Simulation summary

crystal  space group  method  result
Co5WMg2B2  P4/mbm  r2SCAN meta-GGA  energy of formation -0.07 eV/atom
GaZn2Ir4Ge  P4/mmm  r2SCAN meta-GGA  reflectance (450 nm) 48 %; reflectance (550 nm) 47 %; reflectance (633 nm) 48 %; reflectance (650 nm) 49 %